Simulation summary

1. MgNi$_{7}$As$_{2}$ in #139: r2SCAN meta-GGA Drude plasma frequency 3.64 eV, root mean square (RMS) electron velocity on the Fermi surface 4.07 ×10⁵ m/s, ρ$_{0}$ × λ 16.6 ×10⁻¹⁶ Ω m², minimum plasma frequency 3.55 eV, largest principal value of ω$_{p}$ 3.81 eV, ρλ product along the best axis 15.6 ×10⁻¹⁶ Ω m²
2. Heusler Ni$_{2}$TiIn: r2SCAN meta-GGA Drude plasma frequency 3.96 eV, root mean square (RMS) electron velocity on the Fermi surface 3.09 ×10⁵ m/s, ρ$_{0}$ × λ 10.3 ×10⁻¹⁶ Ω m²
3. Sc4RuAu3 in P4/mmm: r2SCAN meta-GGA Drude plasma frequency 4.86 eV, root mean square (RMS) electron velocity on the Fermi surface 5.45 ×10⁵ m/s, ρ$_{0}$ × λ 12.2 ×10⁻¹⁶ Ω m², minimum plasma frequency 4.33 eV, largest principal value of ω$_{p}$ 5.11 eV, ρλ product along the best axis 11.5 ×10⁻¹⁶ Ω m²
4. CrRh in #65: r2SCAN meta-GGA Drude plasma frequency 4.21 eV, root mean square (RMS) electron velocity on the Fermi surface 3.39 ×10⁵ m/s, ρ$_{0}$ × λ 10.1 ×10⁻¹⁶ Ω m², minimum plasma frequency 3.09 eV, largest principal value of ω$_{p}$ 4.67 eV, ρλ product along the best axis 8.23 ×10⁻¹⁶ Ω m²
5. TiFe$_{4}$Al in #216: r2SCAN meta-GGA Drude plasma frequency 3.67 eV, root mean square (RMS) electron velocity on the Fermi surface 4.08 ×10⁵ m/s, ρ$_{0}$ × λ 15.7 ×10⁻¹⁶ Ω m², transport spin polarization 50 %
6. Pd3In8Ga in Pm-3m: r2SCAN meta-GGA Drude plasma frequency 5.94 eV, root mean square (RMS) electron velocity on the Fermi surface 9.27 ×10⁵ m/s, ρ$_{0}$ × λ 14.0 ×10⁻¹⁶ Ω m²
7. SrAgAl$_{2}$ in #63: r2SCAN meta-GGA Drude plasma frequency 4.50 eV, root mean square (RMS) electron velocity on the Fermi surface 6.94 ×10⁵ m/s, ρ$_{0}$ × λ 18.0 ×10⁻¹⁶ Ω m², minimum plasma frequency 3.90 eV, largest principal value of ω$_{p}$ 4.81 eV, ρλ product along the best axis 16.7 ×10⁻¹⁶ Ω m²
8. Ga$_{3}$Bi in #99: r2SCAN meta-GGA Drude plasma frequency 7.25 eV, root mean square (RMS) electron velocity on the Fermi surface 10.8 ×10⁵ m/s, ρ$_{0}$ × λ 10.6 ×10⁻¹⁶ Ω m², minimum plasma frequency 6.37 eV, largest principal value of ω$_{p}$ 7.66 eV, ρλ product along the best axis 9.43 ×10⁻¹⁶ Ω m²
9. Y$_{5}$Ir$_{19}$Si$_{12}$ in #189: r2SCAN meta-GGA Drude plasma frequency 2.03 eV, root mean square (RMS) electron velocity on the Fermi surface 3.12 ×10⁵ m/s, ρ$_{0}$ × λ 38.8 ×10⁻¹⁶ Ω m², minimum plasma frequency 1.39 eV, largest principal value of ω$_{p}$ 2.92 eV, ρλ product along the best axis 18.6 ×10⁻¹⁶ Ω m²
10. SrPtZnSi$_{2}$ in #119: r2SCAN meta-GGA Drude plasma frequency 5.00 eV, root mean square (RMS) electron velocity on the Fermi surface 7.71 ×10⁵ m/s, ρ$_{0}$ × λ 15.7 ×10⁻¹⁶ Ω m², minimum plasma frequency 4.99 eV, largest principal value of ω$_{p}$ 5.01 eV, ρλ product along the best axis 15.4 ×10⁻¹⁶ Ω m²
11. YAlGe in #139: r2SCAN meta-GGA Drude plasma frequency 4.25 eV, root mean square (RMS) electron velocity on the Fermi surface 5.79 ×10⁵ m/s, ρ$_{0}$ × λ 16.8 ×10⁻¹⁶ Ω m², minimum plasma frequency 4.24 eV, largest principal value of ω$_{p}$ 4.25 eV, ρλ product along the best axis 15.9 ×10⁻¹⁶ Ω m²
12. PdGe$_{4}$ in #68: r2SCAN meta-GGA Drude plasma frequency 4.23 eV, root mean square (RMS) electron velocity on the Fermi surface 6.62 ×10⁵ m/s, ρ$_{0}$ × λ 19.7 ×10⁻¹⁶ Ω m², minimum plasma frequency 3.57 eV, largest principal value of ω$_{p}$ 4.99 eV, ρλ product along the best axis 15.3 ×10⁻¹⁶ Ω m²